Crystal & Symmetry & System & Functional & Conduction band minimum below the vacuum level [eV] \\
\hline
CuRuBr6 & C2/m & isolated sheet, 1 layer & r2SCAN+D3(BJ) & 6.05 \\
CaPuO4 & R-3m & (11-20) surface, 5.8 Å film & PBEsol+U & 4.76 \\